Simulation summary

crystal; symmetry; system; theory; work function [eV]
Pd₄TiHf₂As₄(10-1) surface; No. 6; Pd termination above Pd, As, Pd and Ti; r2SCAN; 4.2
Al₃FeLa₃Ge₂(10-10) surface; No. 189; La termination above Ge; r2SCAN; 2.5
Tl₅Th₃(110) surface; No. 63; a half layer of Tl termination above Th; r2SCAN; 3.8
Hg₂CuBSe₄(102) surface; No. 82; a half layer of Se termination above CuHg₂BSe; r2SCAN; 5.1
CoMoW₂B₃(001) surface; No. 63; a half layer of Co termination above WB; r2SCAN; 4.7
BaAuSn3; I4mm; (112) surface, ending in Au over BaSn2; r2SCAN; 3.8
Pt₂LaSr(001) surface; No. 38; Sr termination above Pt; r2SCAN; 2.0
GaMnV₆(111) surface; No. 200; Ga termination above 3 V; r2SCAN; 4.0